Calculations on a slab model of the tetragonal ZrO2 (101) surface (P42/nmc, free-standing, 6 cation layers) (indexed on a 3.6 × 3.6 × 5.2 Å cell, with 2 H2O taken up on each face, doped with 2 Al for Zr and 1 O vacancy per 45 Å² cell, dopants in the second cation layer) with LDA on r²SCAN+rVV10 geometries (remark: not checked against measurements; includes a lasting rearrangement of the host) yield a dopant solution energy with corundum Al2O3 and monoclinic ZrO2 as reservoirs of 0.707 eV per Al.